DFT results

β-Ga2O3 (C2/m), N on O's site next to a vacancy of O, on the O site with 3 Ga neighbours at a mean 1.91 Å and the O site with 4 Ga neighbours at a mean 2.01 Å, net spin 0 μB at charge +1 and 1 μB at charge 0, in a metastable form at charge +1
functional: DD-r²SCAN
remark: one charge is never the lowest (negative U); one vibration describes it poorly; from an extrapolated curve; such barriers missed their lab check, and real ones can be far lower
classical electron-capture energy barrier from the crossing of the configuration-coordinate curves, initial charge +1: 0.18 eV
Marcus-theory energy barrier to electron capture, initial charge +1: 0.08 eV